Within LAK, Co6AgNi intermetallic [P-6m2] is found to have a net spin moment of 1.48 μB per atom.

CaRu2TiO6 [R32] was studied in PBE, where its net spin moment equals 0.18 μB per atom.

Ir2RhCoAl4 intermetallic [P4/mmm] was studied in RPBE, where its net spin moment equals 0.06 μB per atom.

Within LDA, CaNi4O8 (calcium nickel oxide) [R-3m] (-1.2% biaxial strain parallel to (0001)) is found to have a net spin moment of 0.13 μB per atom.

Within PBEsol, ScBi2FeO6 (scandium bismuth iron oxide) [R3] (+1.5% [0001] uniaxial strain, lateral dimensions fixed) (remark: not the ground state) is found to have a net spin moment of 0.50 μB per atom.

Within PBE+U, NaFeTaO4 (sodium iron tantalum oxide) [P4322] is found to have a net spin moment of 0.00 μB per atom.

Within PW91, ilmenite-type MnNiO3 [R-3] (+3% uniaxial strain along [1-100]) (remark: not the ground state) is found to have a net spin moment of 1.00 μB per atom. In experiments on unstrained MnNiO3 (R-3), the saturation moment per atom is 0.152 μB (0 K).

Within HSEsol, ZrCrN2 [P-3m1] (remark: not the ground state) is found to have a net spin moment of 0.65 μB per atom.